First-principles data

HSE06 run on Al2CuZr (C2/m), Nb on the Zr site (16-fold site), 1 out of 9 finished: substitution energy = 0.54 eV
r²SCAN run on ZrHf3Se5Te3 (P1), Ti on the Hf site (next to 4 Se and 2 Te), 1 out of 6 (remark: doubtful: it includes the strain energy of another functional's geometry) finished: substitution energy = 0.81 eV